DFT results

When Hf2Mn4Al3 (P-3m1, no. 164) (spin-unpolarized) is calculated with PBEsol, the average volume per atom is 13.7 Å3/atom. We ran SevenNet-l3i5 (machine-learned potential) on LaIrSbO6 (P-31c, no. 163) and found that its average volume per atom is 14.3 Å3/atom.